{"compound": "LaBiTe", "space_group": "P4/nmm", "system": "Te-site Se, substituted fraction x = 1/8", "method": "MS2", "theoretical energy gap between occupied and unoccupied states [eV]": 0.000}
{"compound": "ordered Sn0.25Ge0.75Se0.75Te0.25", "space_group": "Amm2", "method": "r2SCAN meta-GGA", "volume [A^3/atom]": 25.2}
{"compound": "BaCaLaN2", "space_group": "P2/m", "method": "rev-vdW-DF2", "volume [A^3/atom]": 24.6}
{"compound": "NbFe2Te3", "space_group": "P21/m", "system": "2D sheet, 2L", "method": "rVV10", "cleavage energy Ecl [J/m2]": 0.48}
{"compound": "AlNi3Te4Br4", "space_group": "P1", "method": "rev-vdW-DF2", "theoretical band gap [eV]": 0.00}
{"compound": "BaAg2GeS4", "space_group": "I222", "system": "(001) facet, 4.0 Å thick layer", "method": "r2SCAN meta-GGA", "surface energy per unit area [J/m2]": 0.41}
{"compound": "Ba2Pd3Ga4Sn", "space_group": "C222", "system": "Ga-site Zn (site 1 of 3), substituted fraction x = 1/12", "method": "HSE06 hybrid DFT", "remark": "doubtful: a reported test of magnetic order or of stability may not show what is said of it", "electronic DOS in a window of about ±0.4 eV centered on the Fermi energy [states/eV per atom]": 0.420}
{"compound": "K4Ta3BiO12", "space_group": "Im-3m", "method": "r2SCAN meta-GGA", "a [Å]": 8.069, "density [g/cm3]": 6.954, "mean nearest-neighbour distance [Å]": 2.162, "average bond length from K to its 12 closest atoms [Å]": 2.853}
{"compound": "HfFeAl5", "space_group": "P4/mmm", "method": "rev-vdW-DF2", "electronic DOS in a window of about ±0.4 eV centered on the Fermi energy [states/eV per atom]": 0.408}
{"compound": "Chevrel phase CeMo6Se8", "system": "neutral Mo antisite on the Se site (3-fold site), 30 atoms/cell", "method": "PBEsol+SOC", "remark": "doubtful", "M_tot per cell [μB]": 2.001}
{"compound": "MgLaZnIn2", "space_group": "I-4m2", "method": "r2SCAN meta-GGA", "heat of formation [eV atom⁻¹]": -0.44}
{"compound": "Zn3Ga2Se6", "space_group": "R3", "system": "neutral Ga-site vacancy (site 1 of 2), 44 atoms/cell", "method": "r2SCAN meta-GGA", "remark": "doubtful: the moment doesn't fit the electron count, so bands are partly filled on this k-mesh", "M_tot per cell [μB]": 2.75, "maximum local spin moment [μB]": 0.365}
{"compound": "NaAlSe2", "space_group": "C2/c", "system": "(010) facet, 4.4 Å thick layer", "method": "HSE06 hybrid DFT", "surface energy per unit area [J/m2]": 0.11}
{"compound": "AgZnPS4", "space_group": "I-4", "method": "HSE06 hybrid DFT", "heat of formation [eV atom⁻¹]": -0.46}
{"compound": "CaMg2Au2", "space_group": "P2/m", "system": "Au-site Ag, substituted fraction x = 1/12", "method": "PET-OMat-S (machine-learned potential)", "substitution energy [eV]": 0.89}
{"compound": "Ba3Cr2O8", "space_group": "R-3m", "system": "Cr-site Fe, substituted fraction x = 1/4", "method": "vdW-DF2", "remark": "doubtful: it includes the strain energy of another functional's geometry", "substitution energy [eV]": 3.17}
{"compound": "BaSrCrO4", "space_group": "P21/m", "method": "r2SCAN meta-GGA", "volume [A^3/atom]": 16.9}
{"compound": "ordered NaInAs0.25P0.75", "space_group": "P1", "method": "HSE06 hybrid DFT", "density [g/cm3]": 3.872, "mean nearest-neighbour distance [Å]": 2.717, "a [Å]": 5.561, "b-axis length [Å]": 8.078, "c-axis length [Å]": 8.380, "average bond length from P to its 7 closest atoms [Å]": 2.867}
{"compound": "UBi2O6", "space_group": "P-3m1", "system": "(11-20) facet, 3.9 Å thick layer", "method": "HSE06 hybrid DFT", "theoretical minimum vertical band gap [eV]": 3.825}
{"compound": "HfZr2TaS8", "space_group": "C2/m", "system": "S-site Bi (site 3 of 4), substituted fraction x = 1/16", "method": "HISS", "electronic DOS in a window of about ±0.4 eV centered on the Fermi energy [states/eV per atom]": 0.256}
{"compound": "PdCu4Sb", "space_group": "F-43m", "system": "neutral interstitial N, 24 atoms/cell", "method": "r²SCAN+SOC", "electronic DOS in a window of about ±0.4 eV centered on the Fermi energy [states/eV per atom]": 0.309}
{"compound": "Sn2SbTe4", "space_group": "Fdd2", "method": "HLE17", "electronic DOS in a window of about ±0.4 eV centered on the Fermi energy [states/eV per atom]": 0.461}
{"compound": "NbPt", "space_group": "P4/mmm", "system": "neutral interstitial H, niobium-rich, 32 atoms/cell", "method": "DFT (PBEsol)", "E_f [eV]": 0.06}
{"compound": "LaYRuCu", "space_group": "F-43m", "system": "(110) facet, 7.3 Å thick layer", "method": "HSEsol+SOC", "electronic DOS in a window of about ±0.2 eV centered on the Fermi energy [states/eV per atom]": 0.647}